[r2SCAN+D3(BJ)+SOC] TaNbCu2Al2 (Amm2), neutral Cu_Al (next to 2 Al, 4 Cu, 3 Nb and 3 Ta), 36 atoms/cell: density of states within about 0.4 eV of the Fermi level = 0.690 states/eV per atom
[HSEsol] LaZnIn (P31m): density of states within about 0.4 eV of the Fermi level = 0.506 states/eV per atom
[r2SCAN+rVV10] MoRu7Co2 (Cm), neutral Va_Ru (site 7 of 7), 30 atoms/cell: density of states within about 0.4 eV of the Fermi level = 1.030 states/eV per atom
[vdW-DF3-opt1] Ba3Sc2BiO9 (P-3m1), neutral Sc_Ba (site 1 of 2), 30 atoms/cell: density of states within about 0.4 eV of the Fermi level = 0.498 states/eV per atom
[r²SCAN] MnFeRh4Al2 (P4/mmm): density of states within about 0.4 eV of the Fermi level = 0.187 states/eV per atom, spin polarisation near the Fermi level = 50.86 %, largest spin moment on one atom = 3.925 μB
[PBEsol] NiVO4 (Imma) (remark: doubtful: the moment doesn't fit the electron count, so bands are partly filled on this k-mesh): density of states within about 0.4 eV of the Fermi level = 0.519 states/eV per atom, spin polarisation near the Fermi level = 8.00 %, largest spin moment on one atom = 0.129 μB
[PBEsol] L10 TaIr, neutral H_i, 32 atoms/cell: density of states within about 0.4 eV of the Fermi level = 0.704 states/eV per atom
[r²SCAN] TiPd14Sn (P4/mmm), neutral Ti_Pd (site 3 of 5), 32 atoms/cell: density of states within about 0.4 eV of the Fermi level = 0.801 states/eV per atom
[vdW-DF-cx] Sc2BiTe (C2/m): density of states within about 0.4 eV of the Fermi level = 0.618 states/eV per atom
[LDA] In13Bi3 (Amm2), neutral Va_Bi (next to 2 Bi and 10 In), 32 atoms/cell: density of states within about 0.4 eV of the Fermi level = 0.465 states/eV per atom
[LDA] BaSi6 (Cmcm): density of states within about 0.4 eV of the Fermi level = 0.346 states/eV per atom
[HISS] Ti2WAl (P4/mmm): density of states within about 0.4 eV of the Fermi level = 0.394 states/eV per atom
[r2SCAN+SOC] Sc8C3Se4O (R-3m), neutral Va_Sc (next to 2 C and 1 O), 32 atoms/cell: density of states within about 0.4 eV of the Fermi level = 0.134 states/eV per atom
[HSE06] Ni4Cu3Al (Pmm2), Hg_Al, 1 of 4 replaced: density of states within about 0.4 eV of the Fermi level = 0.481 states/eV per atom
[r²SCAN] Ti3InAl2 (P4/mmm), vanadium replacing Ti (next to 8 Al and 4 Ti), 1 of 12 replaced: density of states within about 0.4 eV of the Fermi level = 0.749 states/eV per atom
[HSE06] LaYRuPd (F-43m), Ag_Ru, 1 of 8 replaced: density of states within about 0.4 eV of the Fermi level = 0.421 states/eV per atom